Simulation summary

compound & system & functional & remark & reaction threshold energy from thermochemistry at 0 K [eV] \\
\hline
the gas-phase dissociative electron attachment e⁻ + ZrCl4(py) → ZrCl3(py) + Cl⁻ & py: pyridine & PBE0-D3(BJ)//ωB97X-D3(BJ) & not checked against measurements & 1.03 \\
the gas-phase ion-pair formation e⁻ + Ir(PF3) → Ir⁺ + PF3⁻ + e⁻ & - & B2GP-PLYP-D3(BJ)//ωB97X-D3(BJ) & not checked against measurements; a ground state's spin is unsure & 11.94 \\
gas-phase dissociative ionization e⁻ + Cu(NHMe) → Cu + NHMe⁺ (rearranged) + 2 e⁻ & - & r2SCAN-D4//ωB97X-D3(BJ) & not checked against measurements & 8.37 \\
Cl⁺ fragment ion production via e⁻ + CH$_2$ClBr → CH$_2$Br + Cl⁺ + 2e⁻ in the gas phase & - & B2GP-PLYP-D3(BJ)//ωB97X-D3(BJ) & this method's mean absolute error is over its lab check's limit & 16.17 \\
HfHF$_2$ + F⁻ channel of DEA to gaseous HfHF$_3$ & - & B2GP-PLYP-D3(BJ)//ωB97X-D3(BJ) & not checked against measurements & 3.77 \\
F⁺ fragment ion production via e⁻ + WF$_2$Cl → WFCl + F⁺ + 2e⁻ in the gas phase & - & CCSD(T)//ωB97X-D3(BJ) & not checked against measurements; a ground state's spin is unsure & 22.78 \\
the gas-phase dissociative electron attachment e⁻ + Ru(CO)4(thf) → Ru(CO)3(thf)⁻ + CO & thf: tetrahydrofuran & PBE0-D3(BJ)//ωB97X-D3(BJ) & not checked against measurements & 0.38 \\
electron-induced cleavage of a free MoBr$_2$(CO)$_2$ molecule into neutral MoBr$_2$(CO), the CO⁺ fragment ion and 2 outgoing electrons & - & ωB97M-V//ωB97X-D3(BJ) & not checked against measurements & 15.76 \\